Simulation summary

At the DFT-LDA level, AuInO2 in R-3m (on the lattice of AgInO2) shows a lowest zone-center optical phonon frequency (negative if imaginary) of 91.43 cm^-1.